Within PBEsol with spin–orbit coupling, LaIrAs [I41md] is found to have a phonon energy below which half of the resistivity at 77 K lies of 8.4 meV.
Within HSE06 with spin–orbit coupling, electrons in Mg6HfO8 [Fm-3m] is found to have a Seebeck coefficient at 900 K (doping 1e+18 per cm³) of -509 μV/K, a Seebeck coefficient at 900 K (doping 1e+19 per cm³) of -313 μV/K and a Seebeck coefficient at 900 K (doping 1e+20 per cm³) of -136 μV/K.
Within r2SCAN with spin–orbit coupling, hole carriers in CuPSe [Pnma, no. 62] (remark: The undoped crystal's own electrons and holes change the coefficient by 10 μV/K or more up to 10²¹ per cm³ at 300 K, up to 10²¹ at 600 K and up to 10²¹ at 900 K, and the second set's often at heavier doping and lower temperature too. Those values, of which some even have their sign reversed, hang on the overlap, and on giving electrons and holes the same relaxation time. r2SCAN can close a real gap) is found to have a Seebeck coefficient at 600 K (doping 1e+18 per cm³) of -20 μV/K, a Seebeck coefficient at 600 K (doping 1e+19 per cm³) of -20 μV/K, a Seebeck coefficient at 600 K (doping 1e+20 per cm³) of -16 μV/K and a Seebeck coefficient at 600 K (doping 1e+21 per cm³) of 28 μV/K.
Within r2SCAN with spin–orbit coupling, RhSeF [P3m1, no. 156] (remark: The undoped crystal's own electrons and holes change the coefficient by 10 μV/K or more up to 10¹⁸ per cm³ at 900 K, and the second set's often at heavier doping and lower temperature too. Those values hang on the gap, and on giving electrons and holes the same relaxation time. r2SCAN usually makes a gap too narrow. HSE06 gives these bands a gap of 1.67 eV) is found to have a undoped conductivity over relaxation time (600 K) of 0.00041 ×10¹⁸ per Ω m s and a undoped conductivity over relaxation time (900 K) of 0.018 ×10¹⁸ per Ω m s.